Calculated properties

When the Bi(Po) defect in Mg1 O6 Po1 Sr2 [C2/m] (on 1 of 4 sublattice sites) is calculated with vdW-DF2 (remark: doubtful), the net spin moment of the cell is 0.312 μB and the largest spin moment on one atom is 0.027 μB.